Calculated properties

We ran HSE06 on r2SCAN geometries on a Zn atom (bonded to 4 O; 3.96 Å from the defect) at an O vacancy (charge +2; the missing O was bonded to 2 In and 1 Zn; nearest metals In at 2.4 Å, In at 2.4 Å, Zn at 2.7 Å, Zn at 3.0 Å and Zn at 3.4 Å) in amorphous indium-zinc oxide (1:3 In:Zn) (remark: such values missed their lab check; a learned potential made the glass) and found that its ⁶⁷Zn quadrupole coupling constant (C_Q) is -22.3 MHz.